Calculated properties

| Compound | Space group | System | Functional | Electron effective mass [m_e] |
|---|---|---|---|---|
| NbAsO₅ | Pnma, No. 62 | - | PBE | 0.87 |
| Ca₃CdC₄O₁₂ | P1̄, No. 2 | - | r²SCAN | 1.00 |
| Li₄Cd₂SiGeO₈ | Pm, No. 6 | - | PBE | 0.39 |
| Mo₄Se₅S₃ | Cm, No. 8 | sheet, 1L nanosheet | PBE+D3(BJ) | 0.66 |
| In2AlPAs2 | Cm | - | LDA | 0.05 |
| Cs₄Na₃LiSi₂O₈ | P1, No. 1 | - | PBE | 0.42 |
| NaH4PO5 | P21/m | - | PBE | 0.52 |
| CaCdZn₂O₄ | Amm2, No. 38 | - | PBE | 0.22 |